First-principles data

crystal & system & theory & remark & result \\
\hline
clean ($\bar{1}$11)-oriented monoclinic ZrO$_{2}$ surface & C atom (bonded to 3 H and Si; one of 3 alike) of intact adsorbed SiMe3(OMe), coverage 0.75 per nm² & r2SCAN+rVV10 & at best metastable, as a reacted form is lower & bond length C-H 1.09 Å; bond length C-Si 1.86 Å; height above the adsorbate-free surface's top heavy atom 3.8 Å \\
Ir(111) with one fcc-bound O atom per four top-layer Ir atoms (2×2 periodicity) & C atom (in C2H7NSi; bonded to 3 H and N; one of 2 alike) of reacted SiH3(NMe2) (split into C2H7NSi (on Ir and O), H (on Ir) and OH (with O from the slab, with no bond to the surface)), coverage 0.98 per nm² & r2SCAN+rVV10 & other products may be lower & bond length C-H 1.09 Å; bond length C-N 1.48 Å; height above the adsorbate-free surface's top heavy atom 1.7 Å \\
(0001)-oriented α-Al$_{2}$O$_{3}$ with its surface hydroxylated to 15.3 bridging OH per nm² & C atom (in a molecule with no bond to the surface; bonded to 3 H and C) of intact adsorbed BuNH2, coverage 0.73 per nm² & r2SCAN+rVV10 & - & bond length C-H 1.09 Å; bond length C-C 1.52 Å; height above the adsorbate-free surface's top heavy atom 3.4 Å \\
hydroxylated anatase TiO2(001), with 4.7 terminal OH per nm² & C atom (bonded to 3 H and C; C-C 1.48 Å) of intact adsorbed acetylacetone (enol), coverage 0.78 per nm² & r2SCAN+rVV10 & the real surface's full reconstruction is left out & bond length C-H 1.09 Å; height above the adsorbate-free surface's top heavy atom 2.7 Å \\
fluorinated (001) surface of monoclinic HfO$_{2}$ with a bridging F coverage of 7.6 nm⁻² & C atom (bonded to 3 H and Si; one of 5 alike) of intact adsorbed SiMe3(NHSiMe3), coverage 0.95 per nm² & r2SCAN+rVV10 & one of several forms of this termination; the surface is metastable, as it has a lower form & bond length C-H 1.09 Å; bond length C-Si 1.86 Å; height above the adsorbate-free surface's top heavy atom 3.5 Å \\
amorphous Ta$_{2}$O$_{5}$ bearing 4.7 OH groups per square nanometer & C atom (in C8H19N2Ta; bonded to 2 H, N and C; C-N 1.47 Å, C-C 1.52 Å) of the adsorbed product of the step O-H* + O-Ta(NtBu)(NEt2)2* → (O)2Ta(NtBu)(NEt2)* + HNEt2 (earlier: Ta(NtBu)(NEt2)3 binds at O-H and loses NEt2 as HNEt2), coverage 0.79 per nm² & r2SCAN+rVV10 & one small patch, and a learned potential made the glass; the surface is metastable, as it has a lower form; the product may have lower forms & bond length C-H 1.10 Å; height above the adsorbate-free surface's top heavy atom -1.2 Å \\
bare diamond(100), with symmetric dimers (2×1) & C atom (in CH3; bonded to 3 H, and to C of the surface) of reacted SiMe3Cl (split into C2H6ClSi (on C) and CH3 (on C)), coverage 0.99 per nm² & r2SCAN+rVV10 & other products may be lower & bond length C-H 1.09 Å; bond length C-C (to the surface) 1.51 Å; height above the adsorbate-free surface's top heavy atom 1.5 Å \\
pristine InP(110) & C atom (in CH3O; bonded to 3 H and O) of the adsorbed product of the step MeOH → OMe* + H* (MeOH dissociates at a bond to H), coverage 0.68 per nm² & r2SCAN+rVV10 & the product may have lower forms & bond length C-H 1.10 Å; bond length C-O 1.41 Å; height above the adsorbate-free surface's top heavy atom 2.4 Å \\
SiO$_{2}$(101) (α-cristobalite, 4.9 NH$_{2}$ nm⁻²) & C atom (in C4H10AlO; bonded to 3 H and Al) of the adsorbed product of the step N-H* + AlMe2(OiPr) → N-AlMe(OiPr)* + CH4, coverage 0.61 per nm² & r2SCAN+rVV10 & one of several forms of this termination; the surface is metastable, as it has a lower form; the product may have lower forms & bond length C-H 1.10 Å; bond length C-Al 1.96 Å; height above the adsorbate-free surface's top heavy atom 2.0 Å \\
CuAu-type In$_{0.5}$Ga$_{0.5}$As & H$_{\mathrm{i}}$-C$_{\mathrm{As}}$, In and Ga in alternate (001) planes (the real alloy is mostly random), charge 0, Cs symmetry & r²SCAN & the structure may be metastable in r2SCAN & bond length C-H (at the defect, 64-site cell, one k-point) 1.107 Å; net spin moment 0 μB \\
bare 4H-SiC(11$\bar{2}$0) & C atom (in C2H6ClSi; bonded to 3 H and Si; one of 2 alike) of reacted SiMe3Cl (split into C2H6ClSi (on C and Si) and CH3 (on Si)), coverage 0.93 per nm² & r2SCAN+rVV10 & other products may be lower & bond length C-H 1.09 Å; bond length C-Si 1.86 Å; height above the adsorbate-free surface's top heavy atom 3.1 Å \\
NH$_{2}$/H-terminated GaN(10$\bar{1}$0) (one NH$_{2}$ on each top-layer Ga, one H on each top-layer N) & C atom (in C2H3O2, which has no bond to the surface; bonded to 3 H and C) of reacted acetic acid (split into C2H3O2 (with no bond to the surface) and H (on N)), coverage 1.01 per nm² & r2SCAN+rVV10 & other products may be lower & bond length C-H 1.09 Å; bond length C-C 1.52 Å; height above the adsorbate-free surface's top heavy atom 2.7 Å \\
bare Ge(100) p(2×2) surface with tilted dimers & C atom (in C5H5; bonded to H and 2 C, and to Ge of the surface) of the adsorbed product of the step MgCp2 → Mg(C5H5)* + C5H5*, coverage 0.78 per nm² & r2SCAN+rVV10 & the product may have lower forms & bond length C-H 1.09 Å; shortest bond length C-C 1.43 Å; longest bond length C-C 1.46 Å; bond length C-Ge (to the surface) 2.23 Å; height above the adsorbate-free surface's top heavy atom 1.4 Å \\
bare zinc-blende ZnS(110) & C atom (bonded to H and 2 C; one of 3 alike) of intact adsorbed pyridine, coverage 0.82 per nm² & r2SCAN+rVV10 & - & bond length C-H 1.08 Å; shortest bond length C-C 1.38 Å; longest bond length C-C 1.39 Å; height above the adsorbate-free surface's top heavy atom 3.2 Å \\
pristine Cu(111) & C atom (in C8H13Pt; bonded to 3 H and C) of the adsorbed product of the step Pt(MeCp)Me3 → Pt(MeCp)Me2* + Me*, coverage 1.14 per nm² & r2SCAN+rVV10 & the product may have lower forms & bond length C-H 1.09 Å; bond length C-C 1.49 Å; height above the adsorbate-free surface's top heavy atom 4.2 Å \\
bare TiN(100) & C atom (in CH3; bonded to 3 H, and to Ti of the surface; one of 2 alike) of the adsorbed product of the step InMe2* → InMe* + Me* (earlier: InMe3 dissociates at its bond to Me), coverage 0.86 per nm² & r2SCAN+rVV10 & the program warned about the relaxation's electronic state; the product may have lower forms & bond length C-H 1.10 Å; bond length C-Ti (to the surface) 2.16 Å; height above the adsorbate-free surface's top heavy atom 2.3 Å \\
Si(100)-(2×1) slab with one OH at the same end of every dimer in a row and one H at the opposite end & C atom (in a molecule with no bond to the surface; bonded to H and 2 N; C-N 1.32 to 1.34 Å) of intact adsorbed 1,2,4-triazole, coverage 0.85 per nm² & r2SCAN+rVV10 & the surface is metastable, as it has a lower form & bond length C-H 1.08 Å; height above the adsorbate-free surface's top heavy atom 2.2 Å \\
(010) β-Ga$_{2}$O$_{3}$ hydroxylated to 5.8 bridging and 5.8 terminal OH/nm² & C atom (in C4H10GaO3; bonded to 2 H, C and Ga; C-C 1.51 Å, C-Ga 1.98 Å) of the adsorbed product of the step O-GaEt2* + O3 → O-GaEt(CH2CH2-OOOH)* (earlier: GaEt3 binds at O-H and loses Et as C2H6), coverage 0.73 per nm² & r2SCAN+rVV10 & the product may have lower forms & bond length C-H 1.09 Å; height above the adsorbate-free surface's top heavy atom 1.6 Å \\
pristine Mo(110) & C atom (bonded to H and 2 C, and to 2 Mo of the surface; C-C 1.48 to 1.52 Å, C-surface Mo 2.24 to 2.61 Å) of intact adsorbed CoCp2, coverage 0.89 per nm² & r2SCAN+rVV10 & partly dissociated, with a bond stretched by over 18% & bond length C-H 1.09 Å; height above the adsorbate-free surface's top heavy atom 2.0 Å \\
Si$_{0.5}$Ge$_{0.5}$(100)-(2×1) slab whose dimer atoms each carry one H & C atom (in C4H10AlO; bonded to H, O and 2 C) of the adsorbed product of the step Si-H* + AlMe2(OiPr) → Si-AlMe(OiPr)* + CH4, coverage 0.82 per nm² & r2SCAN+rVV10 & one random arrangement of the alloy; the product may have lower forms & bond length C-H 1.11 Å; bond length C-O 1.42 Å; bond length C-C 1.52 Å; height above the adsorbate-free surface's top heavy atom 3.4 Å \\
distorted, bare (100) slab of cubic TaN & C atom (in C12H30N4W; bonded to 3 H and C; one of 6 alike) of reacted W(NtBu)2(NMe2)2 (split into C10H24N3W (on N and Ta) and C2H6N (on Ta)), coverage 0.65 per nm² & r2SCAN+rVV10 & the thin slab distorts; the surface is metastable, as it has a lower form; other products may be lower & bond length C-H 1.09 Å; bond length C-C 1.53 Å; height above the adsorbate-free surface's top heavy atom 2.7 Å \\
F-covered AlN(0001) (3 F per 4 topmost Al) & C atom (bonded to H and 2 C; C-C 1.39 Å) of intact adsorbed aniline, coverage 1.00 per nm² & r2SCAN+rVV10 & the slab has an unscreened polarization field; a bond of the surface opens & bond length C-H 1.08 Å; height above the adsorbate-free surface's top heavy atom 1.6 Å \\
hydroxylated wurtzite ZnO(0001), with 5.6 bridging OH per nm² & C atom (in C4H10In; bonded to 3 H and C; one of 2 alike) of the adsorbed product of the step O-H* + InEt3 → O-InEt2* + C2H6, coverage 0.92 per nm² & r2SCAN+rVV10 & the slab has an unscreened polarization field; the product may have lower forms & bond length C-H 1.10 Å; bond length C-C 1.53 Å; height above the adsorbate-free surface's top heavy atom 1.7 Å \\
W(110), with half a layer of O in threefold hollows (2×1) & C atom (in C3H9Si; bonded to 3 H and Si; one of 3 alike) of reacted SiMe3Cl (split into C3H9Si (on O) and Cl (on W)), coverage 0.88 per nm² & r2SCAN+rVV10 & other products may be lower & bond length C-H 1.09 Å; bond length C-Si 1.86 Å; height above the adsorbate-free surface's top heavy atom 2.4 Å \\
fluorinated bixbyite In$_{2}$O$_{3}$(111) at a bridging F coverage of 3.4 nm⁻² & C atom (in CHO2; bonded to H and 2 O) of reacted HCOOH (split into CHO2 (on In) and H (on O)), coverage 0.56 per nm² & r2SCAN+rVV10 & other products may be lower & bond length C-H 1.10 Å; shortest bond length C-O 1.25 Å; longest bond length C-O 1.26 Å; height above the adsorbate-free surface's top heavy atom 1.0 Å \\